Formula & Space group & System & Method & Work function [eV] \\
\hline
TiReB3 & Cmcm & (131) face & DFT-PBEsol & 4.78 \\
ZrWMo & Imma & (211) face & DFT-PBEsol & 4.00 \\
RhZnAl2 & I4/mmm & (116) surface & DFT (r2SCAN) & 4.44 \\
Sc2TaRe3 & R-3m & (11-20) surface & DFT (r2SCAN) & 4.03 \\
LiMnS2 & C2/m & (101) face & DFT (r2SCAN) & 4.92 \\
Ta15C13 & C2/m & (10-2) face & DFT (r2SCAN) & 3.57 \\
CaAl3 & P63/mmc & (10-10) face & DFT (r2SCAN) & 3.37 \\
MgTaN2 & R-3m & (10-14) face & DFT (r2SCAN) & 2.50 \\